Calculations on Ni7AsP2 (I4/mmm) with r²SCAN yield an interband ε2 (0.5 eV) of 65, an interband ε2 (0.75 eV) of 66, an interband ε2 (1 eV) of 29, an interband ε2 (1.25 eV) of 32, an interband ε2 (1.5 eV) of 24 and an interband ε2 (2 eV) of 16.
With r²SCAN, we obtain for MnPd2Ag (P4/mmm) an interband ε2 (3 eV) of 13 and an interband ε2 (5 eV) of 5.2.
With r²SCAN, we obtain for LaYRh2 (P4/mmm) an interband ε2 (3 eV) of 13 and an interband ε2 (5 eV) of 8.7.
Calculations on HfPd6Te (P4/mmm) with r²SCAN yield an interband ε2 (0.5 eV) of 56, an interband ε2 (0.75 eV) of 32, an interband ε2 (1 eV) of 22, an interband ε2 (1.25 eV) of 23, an interband ε2 (1.5 eV) of 18 and an interband ε2 (2 eV) of 21.
Calculations on TiAl3-type Pd3In with r²SCAN yield an interband ε2 (0.5 eV) of 19, an interband ε2 (0.75 eV) of 18, an interband ε2 (1 eV) of 21, an interband ε2 (1.25 eV) of 27, an interband ε2 (1.5 eV) of 29 and an interband ε2 (2 eV) of 20.
With r²SCAN, we obtain for Fe2Ni (P-3m1) an interband ε2 (0.5 eV) of 26, an interband ε2 (0.75 eV) of 25, an interband ε2 (1 eV) of 17, an interband ε2 (1.25 eV) of 16, an interband ε2 (1.5 eV) of 17 and an interband ε2 (2 eV) of 21.
Calculations on ScHf4Fe5 (P4/mmm) with r²SCAN yield an interband ε2 (0.5 eV) of 4.6, an interband ε2 (0.75 eV) of 6.4, an interband ε2 (1 eV) of 14, an interband ε2 (1.25 eV) of 19, an interband ε2 (1.5 eV) of 24 and an interband ε2 (2 eV) of 23.
With r²SCAN, we obtain for ScMgGe2 (P4/mmm) an interband ε2 (0.5 eV) of 48, an interband ε2 (0.75 eV) of 50, an interband ε2 (1 eV) of 37, an interband ε2 (1.25 eV) of 31, an interband ε2 (1.5 eV) of 20 and an interband ε2 (2 eV) of 16.
Calculations on LaRh2Sn (Pmmn) with r²SCAN yield an interband ε2 (3 eV) of 13 and an interband ε2 (5 eV) of 7.4.
Calculations on SrCaZn (P4/mmm) with r²SCAN yield an interband ε2 (0.5 eV) of 55, an interband ε2 (0.75 eV) of 31, an interband ε2 (1 eV) of 18, an interband ε2 (1.25 eV) of 14, an interband ε2 (1.5 eV) of 16 and an interband ε2 (2 eV) of 6.8.
With r²SCAN, we obtain for Ti2Ni9In (P4/mmm) an interband ε2 (0.5 eV) of 37, an interband ε2 (0.75 eV) of 33, an interband ε2 (1 eV) of 48, an interband ε2 (1.25 eV) of 56, an interband ε2 (1.5 eV) of 63 and an interband ε2 (2 eV) of 35.
Calculations on DyCoSi (Pnma) with r²SCAN yield an interband ε2 (0.5 eV) of 40, an interband ε2 (0.75 eV) of 30, an interband ε2 (1 eV) of 28, an interband ε2 (1.25 eV) of 25, an interband ε2 (1.5 eV) of 20 and an interband ε2 (2 eV) of 16.
With r²SCAN, we obtain for Hf2ZrNiIr2Al3 (Amm2) an interband ε2 (3 eV) of 16 and an interband ε2 (5 eV) of 11.
With r²SCAN, we obtain for ScTi2Co2 (P4/mbm) an interband ε2 (3 eV) of 20 and an interband ε2 (5 eV) of 7.9.
With r²SCAN, we obtain for YAgZnGa2 (I-4m2) an interband ε2 (0.5 eV) of 19, an interband ε2 (0.75 eV) of 25, an interband ε2 (1 eV) of 30, an interband ε2 (1.25 eV) of 19, an interband ε2 (1.5 eV) of 15 and an interband ε2 (2 eV) of 14.
With r²SCAN, we obtain for Sc2CoAl8 (P4/mmm) an interband ε2 (3 eV) of 18 and an interband ε2 (5 eV) of 12.